Computed values

Task: estimate the r2SCAN meta-GGA result for Sc5BSn3 (P63/mcm, #193).
Answer: volume per atom 21.1 Å^3/atom